Calculated properties

[DFT-PBEsol] PdPt2Al6 (P-3m1), wavelength: 532, thickness: 10: contrast of the reflectance between polarisations at 532 nm = 1 points